Calculated properties

Crystal; Space group; Case; Functional; Remark; Result
indium zinc oxide (amorphous, 1 In per 5 Zn); -; "In atom (bonded to 5 O; 2.73 Å from the defect) at interstitial H (charge +1; as a hydroxyl; nearest metals Zn at 2.4 Å, Zn at 2.5 Å, Zn at 2.5 Å, Zn at 2.6 Å and In at 2.7 Å)"; DFT (r2SCAN); "such values missed their lab check, which had only other elements; a learned potential made the glass"; "¹¹⁵In quadrupole coupling C_Q (eQV_zz/h) 115 MHz; η (EFG) 0.43"
layered hexagonal AlN co-doped with 16.7 cat% Mg and 16.7 cat% Hf, held flat; -; Al32Mg8Hf8N48 SQS supercell, one configuration, coherent with wurtzite (0001) at +1% biaxial strain; DFT (LDA); not checked against measurements; "lattice constant a 3.251 Å; c lattice parameter 4.406 Å"
aqueous cleavage of the Si-Si bond of SiH(NH2)2-SiH3 (a cluster model of silicon-rich nitride) by water; -; associative mechanism, in pure water, 3 extra water molecules treated explicitly; ωB97M-V/SMD//B3LYP-D4; this method missed its lab check; "relative free energy ΔG of the adduct INT3 at 25 °C with the separated reactants as reference -22.2 kJ mol⁻¹; Gibbs energy of the fourth transition state relative to the separated reactants (Si-Si breaks, 25 °C) 4.2 kJ/mol; G(INT4) − G(separated reactants), bond broken, new group on the center, 25 °C -32.2 kJ mol⁻¹; free energy ΔG at 25 °C of transition state 5 (transfer of hydrogen) relative to the free reactants -23.2 kJ mol⁻¹; relative free energy of the product complex (PC) at 25 °C, with the sum of the isolated reactants set to zero -125.6 kJ mol⁻¹"
amorphous 3:2:1 indium-gallium-zinc oxide; -; O atom (bonded to 2 In, 1 Ga and 1 Zn at 1.83 to 2.37 Å), melt-quench model no. 8, without defects; DFT (r2SCAN); "such values missed their lab check; a learned potential made the glass"; "¹⁷O quadrupolar coupling constant C_Q 3.53 MHz; η (EFG) 0.39"
cubic gallium(III) phosphide (GaP); F-43m; primary knock-on phosphorus atom, individual trajectory, 144-atom cell, T = 0 K, struck atom bound to 4 Ga atoms and given 14.3 eV of kinetic energy, directed about 3° from [-1-1-1] and 3° from the direction of a bonding partner, Ga atom 2.4 Å forward along the recoil axis at a lateral offset of 0.1 Å; r2SCAN molecular dynamics; the pseudopotentials are a few % off in the closest collision; "instantaneous KE of the primary recoil (t = 3.6 fs) 13.26 eV; instantaneous KE of the primary recoil (t = 6.12 fs) 10.65 eV; instantaneous KE of the primary recoil (t = 9.06 fs) 5.35 eV; instantaneous KE of the primary recoil (t = 12.87 fs) 0.20 eV; instantaneous KE of the primary recoil (t = 16.93 fs) 1.57 eV; instantaneous KE of the primary recoil (t = 26.25 fs) 4.33 eV"
Cr(C5H5)(CO)3H crystal; -; molecular solid, P21/c, 4 f.u. per primitive cell; r2SCAN+rVV10//rev-vdW-DF2; "the same calculation in rev-vdW-DF2 missed its lab check on differences between like compounds; melting and decomposition are ignored"; "log10 of the vapor pressure in Pa at 0 °C -1.1; log10 of the vapor pressure in Pa at 25 °C 0.3; log10 of the vapor pressure in Pa at 50 °C 1.5; log10 of the vapor pressure in Pa at 100 °C 3.3; T_subl at p_sat = 1 Torr 340 K"
[Au(C2HO4)(H2O)3]2+ cation in aqueous media; -; "square planar, singlet, ligand bound by 1 carboxyl O, protonated at carboxyl O; ligand, in any protonation state: oxalate"; B3LYP-D4/C-PCM with no outer waters; -; "distance from the most positive H to its bonded O atom 0.981 Å; ZPVE 307.8 kJ mol⁻¹; Au coordination number 4"
coherently strained Si0.5Ge0.5 on (001) silicon; -; "Ge atom (bonded to 1 Si at 2.43 Å and 2 Ge at 2.46 to 2.61 Å; 2.0 Å from the defect's centre; 4.9 Å into the Si0.5Ge0.5 from the interface) at a Si vacancy (charge -1; spin moment 1 μB; 3.5 Å into the Si0.5Ge0.5 from the interface) in a stack"; hybrid DFT (HSE06); one small model of the interface; q_IAO(Ge) in the ground state -0.01 e
MeOH adsorbed on hydroxylated monoclinic ZrO2(-111), with 2.3 terminal OH, 2.3 bridging OH and 2.3 H2O per nm²; -; intact molecule, surface coverage 0.75 nm^-2; r2SCAN+rVV10; -; "surface deformation energy 0.17 eV; ΔE_def of the adsorbate 0.03 eV; interaction energy of the strained adsorbate and surface in the distortion/interaction analysis -1.38 eV; dispersion component of the adsorption energy from the nonlocal correlation functional -0.21 eV; ZPE change on adsorption 0.07 eV; highest harmonic vibrational frequency of the adsorbate 3588 cm^-1"
the gas-phase protolysis GeH2(OH)2 + H2O → GeH(OH)3 + H2; -; -; transition-state theory with Eckart tunneling on CCSD(T)//ωB97X-D3(BJ); "the same calculation in ωB97M-V missed its lab check on rates; its basis overbinds saddles with such heavy atoms, so the barrier is probably too low"; "log₁₀ of the rate coefficient in cm³ molecule⁻¹ s⁻¹ at 100 °C in the high-pressure limit -35.6; log₁₀ of the rate coefficient in cm³ molecule⁻¹ s⁻¹ at 200 °C in the high-pressure limit -31.1; log₁₀ of the rate coefficient in cm³ molecule⁻¹ s⁻¹ at 300 °C in the high-pressure limit -28.0; log₁₀ of the rate coefficient in cm³ molecule⁻¹ s⁻¹ at 400 °C in the high-pressure limit -25.8"
amorphous 1:2:1 indium-gallium-zinc oxide; -; "O atom (bonded to 1 In and 2 Ga; 3.07 Å from the defect) at interstitial H (charge +1; as a hydroxyl; nearest metals Ga at 2.5 Å, Zn at 2.5 Å, Zn at 2.6 Å, In at 2.8 Å and Ga at 3.0 Å)"; LAK on r2SCAN geometries; "such values missed their lab check; a learned potential made the glass"; ¹⁷O quadrupolar coupling constant C_Q 6.54 MHz
vitreous HfO2; -; one triplet O2 molecule, at one cell's bottleneck, in a ring of 4 Hf and 4 O atoms, centred 1.64 Å from the nearest atom of the undisturbed glass, closest contact O to O 2.11 Å, at the transition state; r2SCAN+rVV10; "a learned potential made the glass; bonds of the glass change; the search can miss sites where the gas takes an electron or reacts; for the intact gas, which may also react with the glass; the gas is partly an ion, which semilocal DFT favours; some of the gas's spin passes to the glass; a lower path may be missing"; "overall charge on the molecule by Bader partitioning -0.54 e; ratio of the molecule's spin magnetic moment to its gas-phase value 0.70; intramolecular bond length 1.304 Å; maximum host-atom displacement 1.19 Å; ΔE_strain of the amorphous host 1.90 eV"